Calculated properties

Q: What does r²SCAN ΔSCF on r²SCAN+rVV10 geometries give for a surface Ru atom (bonded to 6 Al and 4 Ru, and to Cl of the adsorbate; 0.1 Å above the adsorbate-free surface's top heavy atom) beside intact adsorbed SiH3Cl on RuAl(110) (clean surface) (coverage 1.00 per nm²) (remark: its lab check passed, but had no case like this; at best metastable, as a reacted form is lower)?
A: The core-level Ru 3d5/2 binding-energy shift (relative to the substrate's own line) is 0.05 eV, the initial-state part of the Ru 3d5/2 shift (relative to the substrate's own line) is 0.18 eV and the final-state (screening) part of the Ru 3d5/2 shift (relative to the substrate's own line) is -0.13 eV.